| compound | space group | system | theory | remark | E<sub>surf</sub> [J m⁻²] |
|---|---|---|---|---|---|
| NbSi(001) surface | P2<sub>1</sub>3 | slab thickness = 5.0 Å | HSE12s+SOC | doubtful: it includes the strain energy of another functional's geometry | 2.07 |
| Sc2HfCu | P4/mmm | (110) surface, 6.7 Å film | HSEsol+SOC | doubtful: it includes the strain energy of another functional's geometry | 1.51 |
| ordered Sc<sub>2</sub>In<sub>0.5</sub>Ga<sub>0.5</sub>N(11-20) surface | P-6m2 | slab thickness = 6.4 Å | DFT-PBEsol | - | 1.56 |
| Ga<sub>6</sub>Ni<sub>2</sub>Co(10-10) surface | P-3m1 | slab thickness = 6.9 Å | MACE-MPA-0 (machine-learned potential) | - | 1.20 |
| ordered W<sub>0.5</sub>Mo<sub>0.5</sub>Al(110) surface | P4mm | slab thickness = 11.4 Å | DFT (LDA) | doubtful: it includes the strain energy of another functional's geometry | 2.14 |
| TiLu<sub>2</sub>O<sub>5</sub>(001) surface | Cmcm | slab thickness = 15.4 Å | DFT-PBEsol | - | 1.45 |
| W<sub>3</sub>Ta<sub>4</sub>Ti<sub>4</sub>(110) surface | C2/m | slab thickness = 8.9 Å | optPBE-vdW | doubtful: it includes the strain energy of another functional's geometry | 2.55 |
| Zr2S3 | C2/m | (010) surface, 5.4 Å film | DFT-r2SCAN | - | 0.68 |
| Ag5Al | Cmmm | (010) surface, 6.0 Å film | PET-MAD-S 1.6 (machine-learned potential) | - | 1.03 |
| V<sub>4</sub>MgS<sub>8</sub>(001) surface | F-43m | slab thickness = 14.6 Å | HISS | doubtful: it includes the strain energy of another functional's geometry | 0.06 |
| Zr4N | Cmce | (110) surface, 5.6 Å film | DFT-HSE06 | doubtful: it includes the strain energy of another functional's geometry | 2.33 |
| ZnCuPt<sub>2</sub>Sc<sub>4</sub>(11-20) surface | R-3m | slab thickness = 11.5 Å | DFT-r2SCAN | - | 1.34 |
| WTi<sub>4</sub>(001) surface | P2<sub>1</sub>/m | slab thickness = 6.9 Å | DFT-HSE06 | doubtful: it includes the strain energy of another functional's geometry | 2.08 |
| Al<sub>2</sub>Cu<sub>2</sub>Ca(100) surface | I4/mmm | slab thickness = 8.3 Å | DFT-r2SCAN | - | 1.13 |
| Zr4RhGa | I422 | (100) surface, 9.9 Å film | PET-OMat-S (machine-learned potential) | - | 1.67 |
| Ti5TaN6 | C2/m | (010) surface, 13.5 Å film | SevenNet-l3i5 (machine-learned potential) | - | 2.42 |
| ZnRhSr(100) surface | P4/nmm | slab thickness = 9.0 Å | PET-OMAD-S (machine-learned potential) | - | 0.91 |
| AlIn<sub>2</sub>(001) surface | C2/c | slab thickness = 11.1 Å | PBEsol+D3(BJ) | doubtful: it includes the strain energy of another functional's geometry | 0.93 |
| HfCo2B2 | I4/mmm | (100) surface, 5.1 Å film | DFT-HSE06 | doubtful: it includes the strain energy of another functional's geometry | 3.58 |
| TaPt8 | I4/mmm | (001) surface, 7.8 Å film | HISS | doubtful: it includes the strain energy of another functional's geometry | 2.46 |
| TiNb4 | C2/m | (100) surface, 20.2 Å film | DFT (LDA) | doubtful: it includes the strain energy of another functional's geometry | 2.69 |
| ullmannite-type IrSbSe(001) surface | - | slab thickness = 12.4 Å | DFT-PBEsol | - | 1.29 |
| PdSr<sub>3</sub>Ba<sub>2</sub>(100) surface | Immm | slab thickness = 11.0 Å | DFT-PBEsol | - | 0.51 |
| PdIrSr<sub>4</sub>(001) surface | C2/c | slab thickness = 12.8 Å | r2SCAN+SOC | doubtful: it includes the strain energy of another functional's geometry | 0.39 |
| Cu<sub>2</sub>NiCo(11-20) surface | P-6m2 | slab thickness = 3.7 Å | EAM (force field) | - | 1.95 |
| YFeGe2 | R-3m | (11-20) surface, 4.0 Å film | DFT-PBEsol | not the ground state | 1.47 |
| Bi<sub>2</sub>Sn<sub>2</sub>Au<sub>3</sub>(110) surface | C2/m | slab thickness = 8.1 Å | DFT-PBEsol | - | 0.52 |
| Sr2AsI | R-3m | (11-20) surface, 18.2 Å film | PBEsol+D3 | doubtful: it includes the strain energy of another functional's geometry | 0.82 |
| FeSrN<sub>2</sub>(001) surface | P2<sub>1</sub>/c | slab thickness = 12.3 Å | DFT-r2SCAN | - | 1.02 |
| ordered Ta<sub>0.8</sub>Nb<sub>0.2</sub>(001) surface | I4/m | slab thickness = 11.5 Å | rMS-RPBEl | doubtful: it includes the strain energy of another functional's geometry | 2.61 |
| Ta3Ag2 | I4/mmm | (110) surface, 4.7 Å film | DFT-PBEsol | - | 1.99 |
| ordered Cd<sub>0.5</sub>Zn<sub>0.5</sub>S(010) surface | Cm | slab thickness = 5.9 Å | HISS | doubtful: it includes the strain energy of another functional's geometry | 0.50 |